Calculated properties

Compound & Symmetry & Method & R(450 nm) [%] & R(550 nm) [%] & R(633 nm) [%] & R(650 nm) [%] \\
\hline
ZnPd$_3$Ti & C2/c, #15 & r2SCAN & 53 & 51 & 55 & 56 \\
Ga$_7$Au$_2$Ca$_3$ & R$\bar{3}$m, #166 & r2SCAN & 59 & 67 & 69 & 68 \\
Zn$_5$Pd$_4$Ir & P4/mmm, #123 & r2SCAN & 48 & 56 & 61 & 61 \\
AlInCu$_2$Pt$_2$Zr$_2$ & P$\bar{4}$m2, #115 & r2SCAN & 45 & 43 & 48 & 50 \\
Cu$_2$PtPd & P4/mmm, #123 & r2SCAN & 57 & 62 & 62 & 63 \\
VNiPt & Imm2 & r2SCAN & 70 & 64 & 62 & 62 \\
SnIn$_4$ & C2/m, #12 & r2SCAN & 89 & 89 & 88 & 88 \\
Ag$_4$Mg$_3$Ca$_2$ & Cmce, #64 & r2SCAN & 78 & 82 & 84 & 84 \\
SnTeI$_6$ & C2/m, #12 & r²SCAN+rVV10 & 44 & 42 & 40 & 40 \\
W$_4$B$_3$ & C2/m, #12 & r2SCAN & 46 & 54 & 64 & 65 \\
SnAu$_2$Mg & Cmcm, #63 & r2SCAN & 78 & 82 & 82 & 82 \\
SrCo2P2N & I4/mmm & r2SCAN & 30 & 29 & 31 & 32 \\